Simulation summary

NbWCr2N2 (space group #129), (100)-oriented surface, 9.0 Å thin film
functional: r2SCAN
remark: doubtful
work function φ: 4.21 eV

CoNiGeSi (space group #25), (110)-oriented surface, 4.4 Å thin film
functional: LDA
work function φ: 5.13 eV

B2CTe (space group P3m1), sheet, 2 layers
functional: rev-vdW-DF2
remark: doubtful
work function φ: 3.25 eV

CuSc (space group #63), (010)-oriented surface, 4.9 Å thin film
functional: PBEsol
work function φ: 3.58 eV

SrAgNiAs2 (space group #119), (100)-oriented surface, 4.3 Å thin film
functional: r2SCAN
work function φ: 3.66 eV

CuZnS2 (space group P3m1), (11-20) surface, 3.8 Å film
functional: r2SCAN
work function φ: 5.94 eV

α-Zr, (0001)-oriented surface, 7.8 Å thin film
functional: revPBE
work function φ: 4.06 eV
experiment: Zr (P63/mmc): work function 3.93 eV (photoelectric)

ordered In0.5Ga0.5Te, lead incorporated on the gallium sublattice in a sheet, 1/9 substitution
functional: PBEsol+D3
work function φ: 4.60 eV

D023 HfAl3, (100)-oriented surface, 6.0 Å thin film
functional: PBE
work function φ: 4.34 eV

Co2CdSi (space group #123), (110)-oriented surface, 3.9 Å thin film
functional: PBEsol
work function φ: 4.62 eV

Sn4As3 (space group R-3m), (10-11) surface, 7.2 Å film
functional: LDA
work function φ: 4.57 eV

2H-Au, (10-10)-oriented surface, 20.2 Å thin film
functional: r2SCAN
work function φ: 5.23 eV
experiment: Au (Fm-3m): work function 5.1 eV (approximate)

Mg2Si, thin film exposing the (111) face, ≈15 Å thick, Mg → Pb substitution at the outermost Mg sites
functional: AM05
work function φ: 3.27 eV

marcasite-type RuP2 (space group Pnnm), (110) surface, 7.7 Å film
functional: PBEsol
work function φ: 4.87 eV

RuCoSi2 (space group #123), (110)-oriented surface, 6.2 Å thin film
functional: PBE
work function φ: 4.87 eV

FeNiB2 (space group #26), (010)-oriented surface, 7.8 Å thin film
functional: PBEsol
work function φ: 5.18 eV

ordered NiGe0.5Si0.5 (space group #26), (010)-oriented surface, 17.2 Å thin film
functional: r2SCAN
work function φ: 4.40 eV

Hf2Au (space group I4/mmm), (001) surface, 11.5 Å film
functional: PW91
work function φ: 4.09 eV

O3-LiCoO2, (11-20)-oriented surface, 5.6 Å thin film
functional: optB86b-vdW
work function φ: 4.55 eV
experiment: LiCoO2 (R-3m): work function 4.36 eV (p-type)

SnSb, thin film exposing the (100) face, ≈15 Å thick, Sn → Pb substitution at the outermost Sn sites
functional: PBEsol
work function φ: 4.04 eV

W3GeSi5 (space group #42), (100)-oriented surface, 4.6 Å thin film
functional: PBE
work function φ: 4.62 eV

Ti3O5, thin film exposing the (001) face, ≈10 Å thick, Ti → W substitution at the outermost Ti sites
functional: LDA
work function φ: 4.76 eV

rock-salt SnSe (space group Fm-3m), (110) surface, 10.5 Å film
functional: PBEsol
work function φ: 4.09 eV
experiment: SnSe (Pnma): work function 3.9 eV

AuGa, thin film exposing the (001) face, ≈10 Å thick, Ga → Sn substitution at the outermost Ga sites
functional: PBE
remark: doubtful
work function φ: 4.18 eV

ZrSiTe (space group P4/nmm), (100) surface, 20.4 Å film
functional: PBEsol
work function φ: 4.30 eV

WMoGe2, (10-10) film, about 8 Å thick
functional: LDA
work function φ: 4.68 eV

ordered Mo0.5W0.5Si2 (space group #65), (100)-oriented surface, 6.8 Å thin film
functional: r2SCAN
work function φ: 4.24 eV

FeB2 (space group Pnma), (100) surface, 9.6 Å film
functional: vdW-DF-cx
work function φ: 5.38 eV

Au3In (space group Pmmn), (100) surface, 4.7 Å film
functional: PBEsol
work function φ: 4.75 eV

Fe2P-type Pt2Ge (space group #189), (10-10)-oriented surface, 5.9 Å thin film
functional: r2SCAN
work function φ: 5.08 eV

orthorhombic PtSi, (001)-oriented surface, 5.9 Å thin film
functional: PBEsol
work function φ: 4.74 eV
experiment: PtSi (Pnma): work function 5.4 eV (300 K)

Cu2NiSn (space group #40), (100)-oriented surface, 4.3 Å thin film
functional: PBE
work function φ: 4.49 eV